Calculations on CaNa$_2$P$_2$O$_7$ (P$\bar{1}$) with DFT-r2SCAN yield a net magnetic moment μ of 0.00 μ_B/atom.
Calculations on BeZnTe$_2$ (Pna2$_1$) with r²SCAN+rVV10 yield a net magnetic moment μ of 0.00 μ_B/atom.
With DFT-r2SCAN, we obtain for Hf2Ta3C5 (C2/m) a net magnetic moment μ of 0.00 μ_B/atom.
With DFT-r2SCAN, we obtain for ordered SrSmGa$_{0.75}$Al$_{0.25}$O$_4$ (P$\bar{1}$) (remark: 4f moments left out) a net magnetic moment μ of 0.00 μ_B/atom.
Calculations on Ag$_2$Os$_2$Hf$_3$ (I4/mmm) with DFT-PBEsol yield a net magnetic moment μ of 0.00 μ_B/atom.
With DFT-r2SCAN, we obtain for Mg3Ag5 (P2/m) a net magnetic moment μ of 0.00 μ_B/atom.
Calculations on Ti2PSe2 (R-3m) with DFT-PBEsol yield a net magnetic moment μ of 0.00 μ_B/atom.
Calculations on SbBr3 (Pnma) with r²SCAN+rVV10 yield a net magnetic moment μ of 0.00 μ_B/atom.
With DFT-r2SCAN, we obtain for Ni$_2$Na$_2$N (P4/mmm) (remark: the magnetic order is undecided) a net magnetic moment μ of 0.00 μ_B/atom.
With DFT-r2SCAN, we obtain for Sn$_4$CuNi$_{23}$Ge$_2$TeSe$_3$ (P4mm) (remark: the magnetic order is undecided) a net magnetic moment μ of 0.01 μ_B/atom.
With DFT-r2SCAN, we obtain for A15 V$_3$Sb a net magnetic moment μ of 0.00 μ_B/atom.
With DFT-r2SCAN, we obtain for Ga$_2$Bi$_4$O$_9$ (P2$_1$/c) a net magnetic moment μ of 0.00 μ_B/atom.